[r2SCAN meta-GGA] cubic In1 P1 (#216), in shear on (001) along [100], other stresses relaxed: true shear stress (at 1.4% shear strain) = 0.64 GPa, true shear stress (at 3.5% shear strain) = 1.60 GPa, true shear stress (at 7% shear strain) = 3.20 GPa, true shear stress (at 10.5% shear strain) = 4.77 GPa, true shear stress (at 14% shear strain) = 6.31 GPa, true shear stress (at 17.5% shear strain) = 7.78 GPa
[DFT (PBEsol)] Si (#227), periodically ordered alloy containing 1 Pb_Si per 16 Si lattice sites, neutral Si15Pb cell of symmetry F-43m, in shear on (111) along [11-2], other stresses relaxed: true shear stress (at 1.4% shear strain) = 0.64 GPa, true shear stress (at 3.5% shear strain) = 1.52 GPa, true shear stress (at 7% shear strain) = 2.76 GPa, true shear stress (at 10.5% shear strain) = 3.72 GPa, true shear stress (at 14% shear strain) = 4.35 GPa, true shear stress (at 17.5% shear strain) = 4.78 GPa
[DFT (PBEsol)] Al1 N1 (#186), periodically ordered alloy containing 1 Sc_Al per 2 Al lattice sites, wurtzite structure, neutral AlScN2 cell of symmetry P3m1, Sc fills whole (0001) planes, in shear on (10-10) along [-12-10], other stresses relaxed: true shear stress (at 1.4% shear strain) = 1.00 GPa, true shear stress (at 3.5% shear strain) = 2.46 GPa, true shear stress (at 7% shear strain) = 4.58 GPa, true shear stress (at 10.5% shear strain) = 6.13 GPa, true shear stress (at 12.2% shear strain) = 6.59 GPa, true shear stress (at 14% shear strain) = 6.73 GPa